{"compound": "Y2IrNi", "space_group": "Fm-3m", "system": "neutral Y vacancy, 32-atom cell", "method": "mBEEF", "density of states within about 0.4 eV of the Fermi level [states/eV per atom]": 0.516}
{"compound": "AuCu", "space_group": "I41/amd", "system": "(101) surface, 10.3 Å film", "method": "vdW-DF3-opt2", "density of states within about 0.2 eV of the Fermi level [states/eV per atom]": 0.310}
{"compound": "Cr3Si-type Nb₃Pt", "system": "point defect W_Pt, 1 in every 8 substituted", "method": "BEEF-vdW", "density of states within about 0.4 eV of the Fermi level [states/eV per atom]": 1.014}
{"compound": "Pd1 Sn1 Y1", "space_group": "P31m", "system": "point defect V_Sn×, 27 atoms per supercell, pure elements as reference", "method": "HSE06", "remark": "doubtful: it includes the strain energy of another functional's geometry", "defect formation energy [eV]": 2.62}
{"compound": "Cd2 Mg1 Te6 Zn3", "space_group": "Pm", "system": "point defect V_Te× (site 4 of 6), 24 atoms/cell", "method": "optB88-vdW", "calculated widest gap near the Fermi level [eV]": 1.109, "calculated gap between filled and empty levels [eV]": 1.109}
{"compound": "Cu2 Ni5 Ti1", "space_group": "I4/mmm", "method": "r2SCAN", "density of states within about 0.4 eV of the Fermi level [states/eV per atom]": 0.827}
{"compound": "Hf1 N6 Ti4 Zr1", "space_group": "P3m1", "system": "point defect V_N× (site 2 of 6), 48 atoms/cell", "method": "HSE06", "density of states within about 0.4 eV of the Fermi level [states/eV per atom]": 0.327}
{"compound": "Al1 Fe1 Ge1", "space_group": "P4₂/mmc", "system": "point defect Co_Fe, 1 in every 8 substituted", "method": "SOGGA", "remark": "doubtful: it includes the strain energy of another functional's geometry", "substitution energy [eV]": -0.22}
{"compound": "Hf5 Sb3 Zn1", "space_group": "P6₃/mcm", "system": "point defect Znᵢ×, 36 atoms per supercell, pure elements as reference", "method": "r2SCAN", "defect formation energy [eV]": 4.40}
{"compound": "O2 Sn1 Zn1", "space_group": "P1̄", "system": "(0 0 1) slab, 4.4 Å thick", "method": "HLE16", "calculated band gap [eV]": 3.37}
{"compound": "As8 Au3 Ni1", "space_group": "R3̄", "method": "MACE-MPA-0 (machine-learned potential)", "bulk modulus [GPa]": 91}
{"compound": "MgCd4BeS3Te3", "space_group": "Cm", "method": "PBEsol", "mean electron mass [electron masses]": 0.14}
{"compound": "MgAl2O4", "space_group": "I41/amd", "system": "H substituting for O, 1 in 16", "method": "HSE06", "remark": "doubtful: it includes the strain energy of another functional's geometry", "substitution energy [eV]": 8.01}
{"compound": "TiCl₂ (titanium dichloride)", "space_group": "Fmm2", "system": "point defect Zr_Ti, 1 in every 12 substituted", "method": "HSE06+D3(BJ)", "remark": "doubtful: it includes the strain energy of another functional's geometry", "substitution energy [eV]": -0.54}
{"compound": "Cu1 Pt1 Sc1", "space_group": "I4mm", "system": "(1 0 0) slab, 5.0 Å thick", "method": "PBEsol", "surface energy [J/m²]": 1.98}
{"compound": "Ni1 Rh2 S4", "space_group": "I4₁/amd", "system": "point defect As_S, 1 in every 16 substituted", "method": "r2SCAN+rVV10", "density of states within about 0.4 eV of the Fermi level [states/eV per atom]": 0.552}
{"compound": "Cu2HgSnTe4", "space_group": "I-42m", "system": "V substituting for Hg, 1 in 4", "method": "LDA", "remark": "doubtful: the moment doesn't fit the electron count, so bands are partly filled on this k-mesh", "net spin moment of the cell [μB]": 2.083, "largest spin moment on one atom [μB]": 1.963}
{"compound": "F6 Fr3 Ir1", "space_group": "Fm3̄m", "system": "(1 1 0) slab, 13.6 Å thick", "method": "PBEsol", "remark": "doubtful: the cells may differ in a second way, such as a distortion that only some of them made, so their differences needn't come from the stated change", "ionization potential [eV]": 3.27}
{"compound": "CsKO", "space_group": "C2/m", "method": "PBEsol", "lattice constant a [Å]": 13.35, "lattice constant b [Å]": 4.104, "lattice constant c [Å]": 6.991}
{"compound": "Cl1 O2 Sb1 Sr1", "space_group": "P2₁/m", "system": "(0 1 0) slab, 6.2 Å thick", "method": "r2SCAN", "ionization potential [eV]": 5.48}
{"compound": "Al3 As1 B1 P3", "space_group": "Pmm2", "system": "point defect Sb_As, 1 in every 4 substituted", "method": "r2SCAN", "substitution energy [eV]": 1.47}
{"compound": "Pb1 Si3", "space_group": "P4̄m2", "system": "point defect Al_Pb, 1 in every 8 substituted", "method": "r2SCAN", "lattice constant a [Å]": 4.039, "lattice constant c [Å]": 5.868, "mean distance from the doped site to its 4 nearest neighbours [Å]": 2.448, "change in volume per atom [%]": -1.558}
{"compound": "Co1 Ga1 Sc2", "space_group": "Fm3̄m", "system": "point defect V_Co×, 32 atoms/cell", "method": "r2SCAN+rVV10", "remark": "not the ground state", "density of states within about 0.4 eV of the Fermi level [states/eV per atom]": 0.483, "spin polarisation near the Fermi level [%]": 6.34, "net spin moment of the cell [μB]": 7.449, "largest spin moment on one atom [μB]": 1.714}
{"compound": "eta2-AlCu", "system": "point defect Ga_Cu (site 2 of 3), with 20% gallium", "method": "r2SCAN+SOC", "density of states within about 0.4 eV of the Fermi level [states/eV per atom]": 0.262}
{"compound": "BeSe (beryllium selenide)", "space_group": "P4/nmm", "system": "point defect Hᵢ×, 64 atoms/cell", "method": "r2SCAN+rVV10", "net spin moment of the cell [μB]": 1, "largest spin moment on one atom [μB]": 0.648}
{"compound": "CeO", "space_group": "Fm-3m", "method": "HSE06", "calculated band gap [eV]": 0.00}
{"compound": "ScCuIn", "space_group": "P63/mmc", "method": "HSE12", "density of states within about 0.4 eV of the Fermi level [states/eV per atom]": 0.454}
{"compound": "Ag1 Al4 Co2", "space_group": "R3m", "system": "(112̄0) slab, 4.2 Å thick", "method": "r2SCAN", "density of states within about 0.2 eV of the Fermi level [states/eV per atom]": 0.544, "spin polarisation near the Fermi level [%]": -17.42, "largest spin moment on one atom [μB]": 1.768}
{"compound": "Ba1 Pd2 Pt1", "space_group": "C2/m", "method": "r2SCAN+rVV10", "density of states within about 0.4 eV of the Fermi level [states/eV per atom]": 0.573}
{"compound": "Ga1 In3 K4 S8", "space_group": "P1", "method": "MACE-MPA-0 (machine-learned potential)", "volume [Å³ per atom]": 29.1}
{"compound": "ordered CdS₀.₄Se₀.₆", "space_group": "I4̄m2", "system": "point defect Cdᵢ×, 30 atoms per supercell, pure elements as reference", "method": "PET-OMAD-S (machine-learned potential)", "defect formation energy [eV]": 1.81}
{"compound": "B1 Rh6 Sc2", "space_group": "Fm3̄m", "system": "point defect V_B×, 36 atoms per supercell, pure elements as reference", "method": "HSE06", "remark": "doubtful: it includes the strain energy of another functional's geometry", "defect formation energy [eV]": 2.71}